- AlI5 (space group P63/mcm): rev-vdW-DF2 energy of formation -0.26 eV per atom
- hexagonal La(OH)3 (space group P63/m): PBEsol energy of formation -2.00 eV per atom [experiment: formation enthalpy = -1415.5 kJ/mol]
- BaPt3P (space group P4mm): r2SCAN energy of formation -0.85 eV per atom
- K2Hg5Se6 (space group P-4m2): r2SCAN energy of formation -0.46 eV per atom
- smirnite (Bi2O2(TeO3)): r2SCAN+D4 energy of formation -1.32 eV per atom
- NaReP2 (space group P63/mmc): r2SCAN+rVV10 energy of formation -0.48 eV per atom
- ordered Cs0.5Li0.5Cl (space group P4/nmm): r2SCAN energy of formation -2.17 eV per atom
- Na2Ca3AuSb3 (space group Amm2): LAK energy of formation -0.82 eV per atom
- KCdAs (space group P4/nmm): r2SCAN+rVV10 energy of formation -0.56 eV per atom
- LiAl7Si2N10 (space group P21): r2SCAN energy of formation -1.52 eV per atom
- lithium tetrachlorogallate (LiGaCl4) (space group P21/c): r2SCAN+D4 energy of formation -1.65 eV per atom
- Ta5As4 (space group I4/m): r2SCAN energy of formation -0.60 eV per atom
- ScMgAu2 (space group Fm-3m): PBEsol energy of formation -0.76 eV per atom
- HfTi2S6 (space group C2/m): r2SCAN energy of formation -1.59 eV per atom
- LaCuTeSe (space group P21/m): r2SCAN energy of formation -1.35 eV per atom
- hexagonal gadolinium(III) hydroxide: r2SCAN energy of formation -2.06 eV per atom